Calculated properties

r2SCAN+rVV10 run on orthorhombic Sb2Se3, As_i defect finished: Bader charge of the As atom (defect charge +3) = 0.38 e, Bader charge of the As atom (defect charge +1) = 0.24 e, Bader charge of the As atom (defect charge -1) = -0.22 e, Bader charge of the As atom (defect charge -3) = -0.25 e